According to PET-MAD-S 1.6 (machine-learned potential), NaGaIn2Br6 (R-3, rhombohedral) has a mean atomic volume of 31 Å^3/atom.
According to r2SCAN, NiPtCu2 (C2/m, monoclinic) has a mean atomic volume of 12 Å^3/atom.
According to TPSS, Zr2RuVN4 (P3m1) has an E_form of -0.8 eV atom⁻¹.
According to Hartree-Fock, CaLaBiTe (R3m) has a computed direct gap Eg,dir of 6.317 eV.
According to r2SCAN, BaMgSi3 (I-4m2, tetragonal) has an E_form of -0.2 eV atom⁻¹.
According to HSE06, Zr2TaSiC4 (P3m1, trigonal) (under biaxial strain of +1.5% in the (11-20) plane) has a computed band gap of 0.0 eV.
According to vdW-DF3-opt1, LaAgPdAu (Pmmm, orthorhombic) (keeping the LaRhPdAu lattice) has a near-Fermi-level density of states (DOS, window half-width ≈ 0.2 eV) of 0.699 states/eV per atom and a mean magnitude of the group velocity on the Fermi surface of 4.117 10⁵ m/s.
At the HSEsol level, YCuAl5 (P4/mmm, tetragonal) (remark: without LO-TO splitting) shows a top zone-centre optical mode of 356 1/cm.